## reaction [Sc(SO₄)(H₂O)₅]⁺ + H₂O = [Sc(SO₄)(OH)(H₂O)₅] + H⁺ in water, ligand, in any protonation state: sulfate
ωB97M-V/C-PCM//B3LYP-D4 with no outer waters and a literature proton hydration energy results
remark: the same calculation in ωB97M-V/SMD missed its lab check
negative base-10 logarithm of the acid dissociation constant at 25 °C: 1.6

## reaction [Zn(C₂H₆O₇P₂)(H₂O)₄](aq) ⇌ [Zn(C₂H₅O₇P₂)(H₂O)₄]⁻(aq) + H⁺(aq), ligand, in any protonation state: 1-hydroxyethane-1,1-diphosphonate
ωB97M-V/SMD//B3LYP-D4 with 12 explicit outer waters results
remark: this method missed its lab check; the method's mean absolute error on like measurements is 1.6 log units
negative base-10 logarithm of the acid dissociation constant at 25 °C: 2.3
ΔrG° at 25 °C: 12.9 kJ/mol

## solution-phase equilibrium [CeF₃(H₂O)₅]⁺ ⇄ [CeF₃(OH)(H₂O)₃] + H⁺ + H₂O (solvent: water)
ωB97M-V/C-PCM//B3LYP-D4 with no outer waters and a literature proton hydration energy results
remark: the same calculation in ωB97M-V/SMD missed its lab check
negative base-10 logarithm of the acid dissociation constant at 25 °C: -0.3

## reaction [Ca(C₂HO₄)(H₂O)₆]⁺(aq) ⇌ [Ca(C₂O₄)(H₂O)₆](aq) + H⁺(aq), ligand, in any protonation state: oxalate
r2SCAN-D4/SMD//B3LYP-D4 with no outer waters and a literature proton hydration energy results
remark: the same calculation in ωB97M-V/SMD missed its lab check; the method's mean absolute error on like measurements is 4.0 log units
negative base-10 logarithm of the acid dissociation constant at 25 °C: 3.9

## reaction [Mn(HSO₄)(H₂O)₅]⁺(aq) ⇌ [Mn(SO₄)(H₂O)₅](aq) + H⁺(aq), ligand, in any protonation state: sulfate
ωB97M-V/SMD//B3LYP-D4 with 12 explicit outer waters results
remark: this method missed its lab check; the method's mean absolute error on like measurements is 1.6 log units
negative base-10 logarithm of the acid dissociation constant at 25 °C: 0.0
ΔrG° at 25 °C: 0.1 kJ/mol

## aqueous dissociation ([La(C₂HO₄)(H₂O)₇]^2+ = [La(C₂O₄)(H₂O)₆]^+ + H₂O + H^+), ligand, in any protonation state: oxalate
r2SCAN-D4/SMD//B3LYP-D4 with 12 explicit outer waters results
remark: the same calculation in ωB97M-V/SMD missed its lab check; the method's mean absolute error on like measurements is 2.6 log units
negative base-10 logarithm of the acid dissociation constant at 25 °C: -1.4

## the aqueous equilibrium [As(C6H4O2)(OH)4]⁻ ⇌ [AsO3(C6H5O2)]²⁻ + H2O + H⁺, ligand, in any protonation state: catecholate
r2SCAN-D4/SMD//B3LYP-D4 with 12 explicit outer waters results
remark: the same calculation in ωB97M-V/SMD missed its lab check; the method's mean absolute error on like measurements is 2.6 log units
negative base-10 logarithm of the acid dissociation constant at 25 °C: 9.0

## reaction [Pd(C₃H₂O₄)(H₂O)₂](aq) ⇌ [Pd(C₃H₂O₄)(OH)(H₂O)]⁻(aq) + H⁺(aq), ligand, in any protonation state: malonate
ωB97M-V/SMD//B3LYP-D4 with 12 explicit outer waters results
remark: this method missed its lab check; the method's mean absolute error on like measurements is 1.6 log units
negative base-10 logarithm of the acid dissociation constant at 25 °C: 5.7
ΔrG° at 25 °C: 32.6 kJ/mol

## the aqueous equilibrium [Sc(C4H5O6)(H2O)6]²⁺ ⇌ [Sc(C4H4O6)(H2O)4]⁺ + 2 H2O + H⁺, ligand, in any protonation state: L-tartrate
ωB97M-V/SMD//B3LYP-D4 with 12 explicit outer waters results
remark: this method missed its lab check; the method's mean absolute error on like measurements is 1.6 log units
negative base-10 logarithm of the acid dissociation constant at 25 °C: -0.1
ΔrG° at 25 °C: -0.6 kJ/mol

## the aqueous equilibrium [La(NO3)(H2O)7]²⁺ ⇌ [La(NO3)(OH)(H2O)6]⁺ + H⁺, ligand, in any protonation state: nitrate
ωB97M-V/SMD//B3LYP-D4 with no outer waters and a literature proton hydration energy results
remark: this method missed its lab check; the method's mean absolute error on like measurements is 4.1 log units
negative base-10 logarithm of the acid dissociation constant at 25 °C: 11.0
ΔrG° at 25 °C: 62.6 kJ/mol

## formation of [Ce(C₂H₄O₇P₂)(H₂O)₄]⁻ from [Ce(C₂H₅O₇P₂)(H₂O)₆] in aqueous solution with release of 2 H₂O and one H⁺, ligand, in any protonation state: 1-hydroxyethane-1,1-diphosphonate
ωB97M-V/SMD//B3LYP-D4 with no outer waters and a literature proton hydration energy results
remark: this method missed its lab check; the method's mean absolute error on like measurements is 4.1 log units
negative base-10 logarithm of the acid dissociation constant at 25 °C: 8.8
ΔrG° at 25 °C: 50.5 kJ/mol

## the aqueous equilibrium [Ca(C2H3O2)(H2O)6]⁺ ⇌ [Ca(C2H3O2)(OH)(H2O)4] + H2O + H⁺, ligand, in any protonation state: acetate
r2SCAN-D4/SMD//B3LYP-D4 with 12 explicit outer waters results
remark: the same calculation in ωB97M-V/SMD missed its lab check; the method's mean absolute error on like measurements is 2.6 log units
negative base-10 logarithm of the acid dissociation constant at 25 °C: 9.9

## acid dissociation [Cd(SO₄)(H₂O)₅] ⇌ [Cd(SO₄)(OH)(H₂O)₃]⁻ + H₂O + H⁺ in aqueous solution, ligand, in any protonation state: sulfate
PBE0-D3(BJ)/SMD//B3LYP-D4 with 12 explicit outer waters results
remark: the same calculation in ωB97M-V/SMD missed its lab check; the method's mean absolute error on like measurements is 2.2 log units
negative base-10 logarithm of the acid dissociation constant at 25 °C: 10.1

## reaction [Au(C₅H₇O₂)(H₂O)](aq) ⇌ [Au(C₅H₇O₂)(OH)]⁻(aq) + H⁺(aq), ligand, in any protonation state: acetylacetonate
r2SCAN-D4/SMD//B3LYP-D4 with no outer waters and a literature proton hydration energy results
remark: the same calculation in ωB97M-V/SMD missed its lab check; the method's mean absolute error on like measurements is 4.0 log units
negative base-10 logarithm of the acid dissociation constant at 25 °C: 6.9